{"formula": "AuK4I2Cl", "sg": "#2", "xc": "PET-MAD-S 1.6 (machine-learned potential)", "G_H [GPa]": 7.32, "Hill-averaged Young's modulus [GPa]": 18.55, "Poisson's ratio (Voigt–Reuss–Hill average)": 0.268, "polycrystalline longitudinal sound velocity [km/s]": 2.603, "polycrystalline transverse sound velocity [km/s]": 1.465, "θ_D from the mean sound velocity [K]": 142.9}
{"formula": "Ga2Ni3IrMn2", "sg": "#115", "xc": "SevenNet-l3i5 (machine-learned potential)", "G_H [GPa]": 50.50, "Hill-averaged Young's modulus [GPa]": 135.5, "stiffness matrix element C11 [GPa]": 175.4, "stiffness matrix element C12 [GPa]": 99.28, "stiffness matrix element C13 [GPa]": 138.9, "stiffness matrix element C33 [GPa]": 217.8}
{"formula": "Cd2Ir4WMo", "sg": "#123", "xc": "PET-OMat-S (machine-learned potential)", "G_H [GPa]": 94.73, "Hill-averaged Young's modulus [GPa]": 246.2, "stiffness matrix element C11 [GPa]": 317.1, "stiffness matrix element C12 [GPa]": 148.4, "stiffness matrix element C13 [GPa]": 157.2, "stiffness matrix element C33 [GPa]": 282.9}
{"formula": "ZnSe", "sg": "#160", "xc": "Stillinger-Weber (force field)", "G_H [GPa]": 27.06, "Hill-averaged Young's modulus [GPa]": 70.96, "stiffness matrix element C11 [GPa]": 100.5, "stiffness matrix element C12 [GPa]": 45.31, "stiffness matrix element C13 [GPa]": 42.39, "stiffness matrix element C33 [GPa]": 103.2, "observed": "ZnSe (F-43m): shear modulus = 29 GPa (polycrystal, 298 K), Young's modulus = 67 GPa (polycrystal, standard CVD)"}
{"formula": "Hf2ZnC", "sg": "P63/mmc", "xc": "PET-OMat-S (machine-learned potential)", "G_H [GPa]": 70.08, "Hill-averaged Young's modulus [GPa]": 176.2, "stiffness matrix element C11 [GPa]": 260.2, "stiffness matrix element C12 [GPa]": 78.63, "stiffness matrix element C13 [GPa]": 59.46, "stiffness matrix element C33 [GPa]": 189.3}
{"formula": "Ni7PdPtMn3", "sg": "#47", "xc": "SevenNet-l3i5 (machine-learned potential)", "G_H [GPa]": 68.21, "Hill-averaged Young's modulus [GPa]": 181.8, "Poisson's ratio (Voigt–Reuss–Hill average)": 0.332, "polycrystalline longitudinal sound velocity [km/s]": 5.217, "polycrystalline transverse sound velocity [km/s]": 2.614, "θ_D from the mean sound velocity [K]": 379.6}
{"formula": "NbW6Ta", "sg": "#123", "xc": "PET-OMat-S (machine-learned potential)", "G_H [GPa]": 107.3, "Hill-averaged Young's modulus [GPa]": 283.9, "stiffness matrix element C11 [GPa]": 405.0, "stiffness matrix element C12 [GPa]": 208.7, "stiffness matrix element C13 [GPa]": 184.3, "stiffness matrix element C33 [GPa]": 430.7}
{"formula": "ZnPbIn2Cl6", "sg": "#148", "xc": "MACE-MPA-0 (machine-learned potential)", "G_H [GPa]": 6.66, "Hill-averaged Young's modulus [GPa]": 18.27, "stiffness matrix element C11 [GPa]": 35.27, "stiffness matrix element C12 [GPa]": 24.02, "stiffness matrix element C13 [GPa]": 17.36, "stiffness matrix element C33 [GPa]": 29.79}
{"formula": "MoNb6", "sg": "#12", "xc": "PET-OMat-S (machine-learned potential)", "G_H [GPa]": 14.12, "Hill-averaged Young's modulus [GPa]": 41.29, "Poisson's ratio (Voigt–Reuss–Hill average)": 0.462, "polycrystalline longitudinal sound velocity [km/s]": 4.787, "polycrystalline transverse sound velocity [km/s]": 1.277, "θ_D from the mean sound velocity [K]": 165.8}
{"formula": "Nb2Na2Se3Te", "sg": "#156", "xc": "MACE-MPA-0 (machine-learned potential)", "G_H [GPa]": 37.97, "Hill-averaged Young's modulus [GPa]": 95.65, "stiffness matrix element C11 [GPa]": 141.0, "stiffness matrix element C12 [GPa]": 53.51, "stiffness matrix element C13 [GPa]": 29.17, "stiffness matrix element C33 [GPa]": 104.1}
{"formula": "Tl2CdZnF6", "sg": "Fm-3m", "xc": "PET-MAD-S 1.6 (machine-learned potential)", "G_H [GPa]": 24.17, "Hill-averaged Young's modulus [GPa]": 65.63, "stiffness matrix element C11 [GPa]": 126.3, "stiffness matrix element C12 [GPa]": 52.38, "stiffness matrix element C44 [GPa]": 18.06, "Poisson's ratio (Voigt–Reuss–Hill average)": 0.358}
{"formula": "CaSnS3", "sg": "Pm-3m", "case": "at 12 GPa", "xc": "SevenNet-0 (machine-learned potential)", "G_H [GPa]": 31.01, "Hill-averaged Young's modulus [GPa]": 85.08, "stiffness matrix element C11 [GPa]": 217.9, "stiffness matrix element C12 [GPa]": 57.07, "stiffness matrix element C44 [GPa]": 14.28, "Poisson's ratio (Voigt–Reuss–Hill average)": 0.372}
{"formula": "Hf2K2O5", "sg": "#12", "xc": "MACE-MPA-0 (machine-learned potential)", "G_H [GPa]": 22.26, "Hill-averaged Young's modulus [GPa]": 57.96, "Poisson's ratio (Voigt–Reuss–Hill average)": 0.302, "polycrystalline longitudinal sound velocity [km/s]": 3.929, "polycrystalline transverse sound velocity [km/s]": 2.092, "θ_D from the mean sound velocity [K]": 262.2}
{"formula": "CuPd2V", "sg": "#69", "xc": "MACE-MPA-0 (machine-learned potential)", "G_H [GPa]": 75.16, "Hill-averaged Young's modulus [GPa]": 195.3, "Poisson's ratio (Voigt–Reuss–Hill average)": 0.299, "polycrystalline longitudinal sound velocity [km/s]": 5.207, "polycrystalline transverse sound velocity [km/s]": 2.787, "θ_D from the mean sound velocity [K]": 384.1}
{"formula": "MgCdTe2", "sg": "P4/mmm", "xc": "MACE-MPA-0 (machine-learned potential)", "G_H [GPa]": 20.39, "Hill-averaged Young's modulus [GPa]": 52.92, "stiffness matrix element C11 [GPa]": 71.72, "stiffness matrix element C12 [GPa]": 32.22, "stiffness matrix element C13 [GPa]": 28.26, "stiffness matrix element C33 [GPa]": 71.50}
{"formula": "Cd2GeSe4", "sg": "#40", "xc": "MACE-MPA-0 (machine-learned potential)", "G_H [GPa]": 9.10, "Hill-averaged Young's modulus [GPa]": 24.09, "highest phonon frequency at q = 0 for the cell used in the calculation [cm^-1]": 249.2, "relative energy vs. I-42m ordering [meV/atom]": 81.45, "Poisson's ratio (Voigt–Reuss–Hill average)": 0.323, "polycrystalline longitudinal sound velocity [km/s]": 2.641}
{"formula": "Zn3Nb4", "sg": "#191", "case": "using the Nb4Al3 cell parameters", "xc": "DFT-PBEsol", "G_H [GPa]": 90.94, "Hill-averaged Young's modulus [GPa]": 224.3, "stiffness matrix element C11 [GPa]": 263.7, "stiffness matrix element C12 [GPa]": 64.92, "stiffness matrix element C13 [GPa]": 80.26, "stiffness matrix element C33 [GPa]": 286.4}
{"formula": "CoFeCu8", "sg": "#65", "xc": "MACE-MPA-0 (machine-learned potential)", "G_H [GPa]": 49.57, "Hill-averaged Young's modulus [GPa]": 133.0, "Poisson's ratio (Voigt–Reuss–Hill average)": 0.342, "polycrystalline longitudinal sound velocity [km/s]": 4.878, "polycrystalline transverse sound velocity [km/s]": 2.391, "θ_D from the mean sound velocity [K]": 349.9}
{"formula": "BiIrTi6", "sg": "#200", "xc": "HISS", "G_H [GPa]": 62.30, "Hill-averaged Young's modulus [GPa]": 165.6, "stiffness matrix element C11 [GPa]": 286.2, "stiffness matrix element C12 [GPa]": 98.48, "stiffness matrix element C44 [GPa]": 47.07, "Poisson's ratio (Voigt–Reuss–Hill average)": 0.329}
{"formula": "AlInCoSe4", "sg": "#82", "xc": "SevenNet-0 (machine-learned potential)", "G_H [GPa]": 15.27, "Hill-averaged Young's modulus [GPa]": 38.61, "stiffness matrix element C11 [GPa]": 42.34, "stiffness matrix element C12 [GPa]": 20.24, "stiffness matrix element C13 [GPa]": 20.39, "stiffness matrix element C33 [GPa]": 39.45}
{"formula": "A-type Y2O3", "sg": "P-3m1", "xc": "SevenNet-0 (machine-learned potential)", "G_H [GPa]": 37.36, "Hill-averaged Young's modulus [GPa]": 103.0, "stiffness matrix element C11 [GPa]": 230.9, "stiffness matrix element C12 [GPa]": 137.0, "stiffness matrix element C13 [GPa]": 97.40, "stiffness matrix element C33 [GPa]": 174.3, "observed": "Y2O3 (Ia-3): shear modulus = 69.6 GPa (ceramic, 298 K, extrapolated to zero porosity); Y2O3 (cubic, Ia-3): Young's modulus = 165 GPa (ceramic)"}
{"formula": "NbTaAs2", "sg": "#44", "xc": "vdW-DF2", "G_H [GPa]": 75.24, "Hill-averaged Young's modulus [GPa]": 190.4, "Poisson's ratio (Voigt–Reuss–Hill average)": 0.266, "polycrystalline longitudinal sound velocity [km/s]": 5.064, "polycrystalline transverse sound velocity [km/s]": 2.861, "θ_D from the mean sound velocity [K]": 354.2}
{"formula": "UTlF6", "sg": "#148", "xc": "HISS", "remark": "doubtful", "G_H [GPa]": 5.12, "Hill-averaged Young's modulus [GPa]": 12.89, "stiffness matrix element C11 [GPa]": 24.53, "stiffness matrix element C12 [GPa]": 10.20, "stiffness matrix element C13 [GPa]": 3.29, "stiffness matrix element C33 [GPa]": 9.64}
{"formula": "RhSr2H5", "sg": "#107", "xc": "DFT-PBEsol", "G_H [GPa]": 29.08, "Hill-averaged Young's modulus [GPa]": 71.63, "stiffness matrix element C11 [GPa]": 76.76, "stiffness matrix element C12 [GPa]": 32.53, "stiffness matrix element C13 [GPa]": 22.41}
{"formula": "SnPb2ZnS4", "sg": "#12", "xc": "DFT-PBEsol", "G_H [GPa]": 16.09, "Hill-averaged Young's modulus [GPa]": 43.64, "Poisson's ratio (Voigt–Reuss–Hill average)": 0.356, "polycrystalline longitudinal sound velocity [km/s]": 3.290, "polycrystalline transverse sound velocity [km/s]": 1.554}
{"formula": "NiCo2Fe", "sg": "#119", "xc": "MEAM (force field)", "G_H [GPa]": 81.02, "Hill-averaged Young's modulus [GPa]": 215.0, "stiffness matrix element C11 [GPa]": 276.8, "stiffness matrix element C12 [GPa]": 184.2, "stiffness matrix element C13 [GPa]": 164.8, "stiffness matrix element C33 [GPa]": 280.9}
{"formula": "MnCuRbTe2", "sg": "#119", "xc": "MACE-MPA-0 (machine-learned potential)", "G_H [GPa]": 11.77, "Hill-averaged Young's modulus [GPa]": 30.05, "stiffness matrix element C11 [GPa]": 51.25, "stiffness matrix element C12 [GPa]": 8.38, "stiffness matrix element C13 [GPa]": 13.50, "stiffness matrix element C33 [GPa]": 31.80}
{"formula": "Ti4Zr2NbScAs4", "sg": "#38", "xc": "MACE-MPA-0 (machine-learned potential)", "G_H [GPa]": 70.81, "Hill-averaged Young's modulus [GPa]": 183.5, "Poisson's ratio (Voigt–Reuss–Hill average)": 0.296, "polycrystalline longitudinal sound velocity [km/s]": 6.115, "polycrystalline transverse sound velocity [km/s]": 3.292, "θ_D from the mean sound velocity [K]": 424.0}
{"formula": "CH8N4O4Se", "sg": "P-1", "xc": "MACE-MPA-0+D3(BJ) (machine-learned potential)", "G_H [GPa]": 9.45, "Hill-averaged Young's modulus [GPa]": 25.04, "Poisson's ratio (Voigt–Reuss–Hill average)": 0.325}
{"formula": "Al3InZn2O8", "sg": "#8", "xc": "MACE-MPA-0 (machine-learned potential)", "G_H [GPa]": 70.89, "Hill-averaged Young's modulus [GPa]": 187.7, "Poisson's ratio (Voigt–Reuss–Hill average)": 0.324, "polycrystalline longitudinal sound velocity [km/s]": 7.381, "polycrystalline transverse sound velocity [km/s]": 3.770, "θ_D from the mean sound velocity [K]": 568.7}
{"formula": "PbCaTe2", "sg": "#123", "xc": "DFT-PBEsol", "G_H [GPa]": 24.20, "Hill-averaged Young's modulus [GPa]": 61.17, "stiffness matrix element C11 [GPa]": 75.77, "stiffness matrix element C12 [GPa]": 43.24, "stiffness matrix element C13 [GPa]": 10.06}
{"formula": "In2Al4As5Bi", "sg": "#156", "xc": "PET-MAD-S 1.6 (machine-learned potential)", "G_H [GPa]": 30.28, "Hill-averaged Young's modulus [GPa]": 77.62, "stiffness matrix element C11 [GPa]": 100.9, "stiffness matrix element C12 [GPa]": 43.52, "stiffness matrix element C13 [GPa]": 29.80, "stiffness matrix element C33 [GPa]": 126.0}